DFT results

With AM05, we obtain for tetragonal NSc2SnTi (P4/mmm) a DOS near EF (about ±0.2 eV) of 0.854 states/eV per atom.

With LDA, we obtain for tetragonal Pd3Sc2Zr (P4/mmm) a DOS near EF (about ±0.2 eV) of 0.806 states/eV per atom.